Formula, Space group, Case, Theory, Remark, Result
AuIr5, P4/mmm, -, sX-LDA, -, average DOS within approximately ±0.2 eV of the Fermi level 0.802 states/eV per atom
Ca3Mg, Cmcm, -0.75% uniaxial deformation along [001], PBEsol, -, average DOS within approximately ±0.2 eV of the Fermi level 1.291 states/eV per atom
PtTi2V, Ama2, -, OFR2, -, average DOS within approximately ±0.2 eV of the Fermi level 0.854 states/eV per atom
Al3Cu4, I4/mmm, with the lattice vectors of Ti3Cu4, r2SCAN, -, average DOS within approximately ±0.2 eV of the Fermi level 0.185 states/eV per atom
FeIr3Nb2, Cmmm, -, r2SCAN, -, average DOS within approximately ±0.2 eV of the Fermi level 0.470 states/eV per atom; spin polarisation of the electronic states near the Fermi level -29.31 %; Voigt–Reuss–Hill shear modulus 127.3 GPa; Young's modulus (Voigt–Reuss–Hill average) 329.3 GPa; largest atomic spin magnetic moment 2.472 μB; Poisson's ratio ν_H in the Hill approximation 0.293
PtPdCdIn, Pmmm, -, optPBE-vdW, -, average DOS within approximately ±0.2 eV of the Fermi level 0.411 states/eV per atom
Ag2Au2Sn, P3m1, with the lattice vectors of In2Au2Sn, PBEsol, doubtful, average DOS within approximately ±0.2 eV of the Fermi level 0.365 states/eV per atom
CuHf2PdTi2, Cmmm, -3.6% (001) biaxial strain, PBEsol, -, average DOS within approximately ±0.2 eV of the Fermi level 0.649 states/eV per atom; strain energy 27.11 meV per atom; mean in-plane stress σ_∥ (positive = tensile) -7.301 GPa
Hf3RuSb2Zr3, P-62m, -, PBEsol, -, average DOS within approximately ±0.2 eV of the Fermi level 0.917 states/eV per atom
GePRh2Y, I4mm, -, vdW-DF2, -, average DOS within approximately ±0.2 eV of the Fermi level 0.572 states/eV per atom
IrPd3Y2, R-3m, under 8 GPa, HISS, -, average DOS within approximately ±0.2 eV of the Fermi level 0.524 states/eV per atom
CuIn8, I4/mmm, under 2 GPa, SCAN+rVV10, -, average DOS within approximately ±0.2 eV of the Fermi level 0.372 states/eV per atom
Zr2CoNi3Ge3, Amm2, -, r2SCAN, -, average DOS within approximately ±0.2 eV of the Fermi level 0.621 states/eV per atom
BiRh3Zn2, P-3m1, -, rSCAN, -, average DOS within approximately ±0.2 eV of the Fermi level 0.495 states/eV per atom
Zr5Cu3, P4/mmm, -, LAK, -, average DOS within approximately ±0.2 eV of the Fermi level 0.798 states/eV per atom
Mo3Se4Te2, Cm, under 4.5 GPa, LDA, -, average DOS within approximately ±0.2 eV of the Fermi level 0.590 states/eV per atom
cobalt digermanide (CoGe2), P4_2/mnm, +1% (001) biaxial strain, r2SCAN, -, average DOS within approximately ±0.2 eV of the Fermi level 0.461 states/eV per atom; strain energy 1.902 meV per atom; mean in-plane stress σ_∥ (positive = tensile) 1.925 GPa
Ru7Ti2, Fmmm, "+1.5% strain along the [001] axis, no transverse cell relaxation", optB88-vdW, -, average DOS within approximately ±0.2 eV of the Fermi level 1.300 states/eV per atom
dizirconium silicide (Zr2Si), I4/mcm, -0.75% uniaxial deformation along [001], PBEsol, -, average DOS within approximately ±0.2 eV of the Fermi level 0.520 states/eV per atom; strain energy 0.702 meV per atom; stress along the uniaxial loading direction (positive for tension) -1.605 GPa
ordered Sn0.6Si0.4, R-3m, "(0001)-plane biaxial strain: +2%, cell clamped out of plane", r2SCAN, -, average DOS within approximately ±0.2 eV of the Fermi level 0.029 states/eV per atom; strain energy 9.658 meV per atom; mean in-plane stress σ_∥ (positive = tensile) 2.593 GPa
AgCuCl6, R-3, -, r2SCAN, -, average DOS within approximately ±0.2 eV of the Fermi level 0.741 states/eV per atom
Sc3InO, Pm-3m, -, PBEsol, -, average DOS within approximately ±0.2 eV of the Fermi level 0.633 states/eV per atom; Voigt–Reuss–Hill shear modulus 69.84 GPa; Young's modulus (Voigt–Reuss–Hill average) 172.4 GPa; elastic stiffness constant C11 197.3 GPa; elastic stiffness constant C12 63.59 GPa; elastic stiffness constant C44 71.90 GPa
AlRh2Ta, P4/mmm, -, optB88-vdW, -, average DOS within approximately ±0.2 eV of the Fermi level 0.507 states/eV per atom; mean magnitude of the group velocity on the Fermi surface 5.922 10⁵ m/s
V3Pt4, I4/mmm, -, MGGAC, -, average DOS within approximately ±0.2 eV of the Fermi level 0.872 states/eV per atom